First-principles data

Compound; Case; Method; Mean distance from Li to 2 O neighbours (for the defect's Li) [Å]
m-hafnium(IV) oxide; Li in an interstitial position, C1-symmetric defect with net charge +1; HSE06 at r²SCAN's lattice; 1.835